According to r2SCAN+rVV10, the reaction O-H* + In(EtCp) → O-In* + EtCpH (first ligand exchange) on OH-covered bixbyite In₂O₃(111), bridging OH site density 3.4 per nm² (surface supercell of 1.78 nm²) has an In-O internuclear distance across the new bond in the optimized product structure of 2.12 Å.